Calculations on intermetallic MnPt$_{4}$Pd$_{3}$ (#139) with vdW-DF2 yield a net spin moment of 0.59 Bohr magnetons per atom. With GGA-PBEsol, we obtain for the (11-20) surface of CsMnInCl6 (P312) (6.5 Å film) a net spin moment of 0.56 Bohr magnetons per atom. Calculations on the (010) facet of cesium ruthenium oxide Cs$_{4}$RuO$_{4}$ (#12) (13.2 Å film) with DFT-LDA yield a net spin moment of 0.22 Bohr magnetons per atom. With HSE, we obtain for the potassium neodymium sulfide KNdS$_{2}$ (#166) a net spin moment of 0.75 Bohr magnetons per atom. With HISS, we obtain for the (100) surface of Fe4Ni5 (I4/mmm) (11.3 Å film) a net spin moment of 1.86 Bohr magnetons per atom. With HSE, we obtain for the (110) facet of BaVS$_{3}$ (barium vanadium sulfide) (#20) (22.9 Å film) a net spin moment of 0.20 Bohr magnetons per atom. With r²SCAN, we obtain for the (001) facet of clinopyroxene CaFeGe$_{2}$O$_{6}$ (7.8 Å film) a net spin moment of 0.40 Bohr magnetons per atom. Calculations on the ThCr2Si2-type SmCo₂Si₂(1 0 1) surface (7.2 Å thick film) with SOGGA yield a net spin moment of 1.14 Bohr magnetons per atom. Calculations on intermetallic Co$_{2}$Al (#65) with r²SCAN yield a net spin moment of 0.87 Bohr magnetons per atom. With r²SCAN, we obtain for the (11-20) surface of Co4NiCu (P3m1) (3.7 Å film) a net spin moment of 1.46 Bohr magnetons per atom. With HSE12s, we obtain for intermetallic RuCo$_{2}$Ni$_{2}$ (#12) a net spin moment of 1.65 Bohr magnetons per atom. With HSE03, we obtain for a (010) slab of titanium vanadium oxide TiVO$_{4}$ (about 8 Å thick ({100} on the underlying tetragonal axes), with Se for the outermost O) a net spin moment of 0.17 Bohr magnetons per atom. Calculations on the (100) facet of iridium nickel oxide Ir$_{2}$NiO$_{6}$ (#136) (6.6 Å film) with DFT-LDA yield a net spin moment of 0.13 Bohr magnetons per atom. With optB88-vdW, we obtain for the (110) facet of iron aluminum boride Fe$_{3}$Al$_{2}$B$_{2}$ (#65) (5.7 Å film) a net spin moment of 0.55 Bohr magnetons per atom. Calculations on the (001) facet of FeTeO$_{3}$F (#14) (18.5 Å film) with r²SCAN+rVV10 (remark: not the ground state) yield a net spin moment of 0.83 Bohr magnetons per atom. Calculations on the (010) facet of double perovskite La$_{2}$NiPtO$_{6}$ (8.5 Å film) with r²SCAN yield a net spin moment of 0.27 Bohr magnetons per atom.